According to r²SCAN+rVV10, Si<sub>2</sub>H<sub>6</sub> on Ru(0001)-(1×1)-H with H in fcc hollow sites (adsorbed as the whole molecule, 0.99 per square nanometre) (remark: not checked against measurements) has an adsorption energy E<sub>ads</sub> (negative = exothermic) of -0.32 eV.
At the PBEsol level, a freestanding [100]-oriented nanowire, 1.01 nm in diameter, of cubic Pt (Fm-3m) (periodic cell containing 21 atoms) (remark: not checked against measurements) shows an E − E<sub>bulk</sub> per atom at 0 K of 0.889 eV/atom and a (E − E<sub>bulk</sub>)/A at 0 K (A the nominal surface area) of 2.40 J m⁻².
According to harmonic transition-state theory on RPBE//rev-vdW-DF2, the surface reaction SiI<sub>2</sub>CH<sub>2</sub>CHCH<sub>2</sub>_ads → CH<sub>2</sub>CHCH<sub>2</sub>_ads + SiI<sub>2</sub>_ads at the Co/Si-terminated (100) surface of CoSi (remark: close to its periodic image, so may depend on the cell's size) has a base-10 logarithm of the per-site reverse rate constant in s⁻¹ at 300 °C and unit coverages of 4.1.
At the r²SCAN ΔSCF level, a carbon–carbon defect pair (C<sub>Al</sub>–C<sub>Al</sub>) in sapphire (Al<sub>2</sub>O<sub>3</sub>) (charge +2, atom: Al with 6 O at 1.79 to 2.26 Å, 3.1 Å from the defect) (remark: such values missed their lab check, which had only other elements) shows an Al 2p core-level shift relative to the perfect crystal of 0.80 eV, an initial-state contribution to the Al 2p core-level shift relative to the perfect crystal of 0.78 eV and a final-state relaxation contribution to the Al 2p BE shift from the perfect-lattice value of 0.02 eV.
According to ωB97M-V//ωB97X-D3(BJ), the gas-phase dissociative electron attachment e⁻ + LaH(OMe)2 → LaH(OMe) + OCH3⁻ (remark: not checked against measurements) has a thermochemical threshold at 0 K of 3.36 eV.
According to transition-state theory on HSE06-D3(BJ)//r²SCAN+rVV10, the reaction C2H2(g) → C2H2* (addition to dangling bonds; one C atom bonds to the bare site) at a bare C atom on otherwise H-passivated 4H-SiC(000-1) (H on an adjacent C, 0.98 nm² surface cell) (remark: r2SCAN+rVV10 missed its lab check on barriers) has a log10 of the reaction rate per free site in s⁻¹ from the gas at 1 Torr and 1100 °C of 3.9, a log10 of the reaction rate per free site in s⁻¹ from the gas at 1 Torr and 1350 °C of 4.0 and a log10 of the reaction rate per free site in s⁻¹ from the gas at 1 Torr and 1600 °C of 4.1.
At the HSE06 level, an O vacancy near the interface of SiO2 on 4H-SiC(11-20) (2.2 Å into the amorphous SiO2 from interface 2, at a site bonded to 2 Si) (remark: one site in one model; a metastable level; not converged with the cell's size; this method missed its lab check) shows a (+2/+1) charge transition level above the VBM of 4H-SiC of 0.72 eV, an E<sub>C</sub> − ε(+2/+1) of 4H-SiC of 2.42 eV, a thermodynamic transition level ε(+2/+1) relative to the valence band maximum of amorphous SiO<sub>2</sub> of 2.87 eV and an E<sub>CBM</sub>(a-SiO<sub>2</sub>) − ε(+2/+1) of 4.60 eV.
According to r²SCAN-D4//ωB97X-D3(BJ), the gas-phase ion-pair formation e⁻ + V(NMe2) → V⁺ + NMe2⁻ + e⁻ (remark: not checked against measurements) has a thermochemical threshold at 0 K of 9.47 eV.
According to B3LYP-D4/C-PCM, the aqueous cleavage of the Si-N bond of Si(OH)3-N(SiH3)2 (a cluster model of silicon nitride) by HF with H3O⁺ (3 further explicit waters, etchant at 1 mol/L, its parts already together, associative path) (remark: this method missed its lab check; ωB97M-V's Si-N barriers are far below those from measured etch rates) has a free energy difference at 25 °C between the two points that fix the ωB97M-V barrier (upper minus lower) of 58.3 kJ/mol.
At the ωB97M-V//ωB97X-D3(BJ) level, the electron-induced loss of a singly charged oxygen cation from gas-phase IrOI2 leaving neutral IrI2 and 2 free electrons (remark: not checked against measurements) shows a thermochemical threshold at 0 K of 17.91 eV.
According to transition-state theory on ωB97M-V//r²SCAN+rVV10, the reaction O-H* + O-ZnEt* → (O)2Zn* + C2H6 (later ligand exchange; following O-H* + ZnEt2 → O-ZnEt* + C2H6; the grafted Zn is bonded to two O of the surface) on amorphous InGaZnO<sub>4</sub> with 6.9 OH/nm² (slab model with a 1.16 nm² lateral cell) (remark: r2SCAN+rVV10 missed its lab check on barriers; a higher saddle may lie on the way; may be largely strain; one patch of a glass that a learned potential made) has a log10[k(100 °C)/s⁻¹] of -11.7, a log10[k(200 °C)/s⁻¹] of -6.6, a log10[k(300 °C)/s⁻¹] of -3.2 and a log10[k(400 °C)/s⁻¹] of -0.9.
According to HSE06 on r²SCAN geometries, an O atom (bonded to 3 In and 1 Zn at 1.95 to 2.24 Å) in amorphous In-Ga-Zn oxide (In:Ga:Zn = 5:1:3) (defect-free, quenched sample 3) (remark: such values missed their lab check; a learned potential made the glass) has a ¹⁷O quadrupole coupling constant (C_Q) of 3.88 MHz.
At the r²SCAN+rVV10 level, the 8-formula-unit cell of brookite TiO<sub>2</sub> with 4 Ce substituted for Ti (SQS, no configurational averaging, zero stress, space group: P1) (remark: not checked against measurements; the brookite cell is partly reconstructed; the brookite cell's phonons weren't tested) shows a shortest unit-cell edge of 5.386 Å, an intermediate lattice parameter of 5.653 Å, a maximum cell edge length, max(a, b, c) of 10.275 Å, a cell volume divided by the number of formula units of 38.98 Å^3 and a largest atomic shift from an ideal position of 0.98 Å.
At the HSE06 (relaxed in HSE06) level, chlorine interstitial defect in a-In-Ga-O, In/Ga = 1/5 (vs. ½Cl<sub>2</sub>, Fermi level set to the CB edge, relaxed site structure for q = -1: twofold-coordinated chloride, r(Cl–Ga) = 2.33 Å and 2.67 Å) (remark: a learned potential made the glass; not checked against measurements; one site in one model) shows an energy required to form the defect in charge state -1 of -1.11 eV.
According to rev-vdW-DF2//r²SCAN+rVV10, atomic N on the bare (001) surface of monoclinic HfO<sub>2</sub> (adsorbate surface density 0.95 × 10¹⁸ m⁻²) (remark: not checked against measurements; the surface is metastable, as it has a lower form; a bond of the surface opens) has an adsorption energy E<sub>ads</sub> (negative = exothermic) of -2.75 eV and an adsorption energy E<sub>ads</sub>, with ½ E(N<sub>2</sub>) as the adsorbate reference of 2.40 eV.
At the ωB97X-D3(BJ) level, gaseous IrHCl2(CO)3 shows a μ of 5.40 D.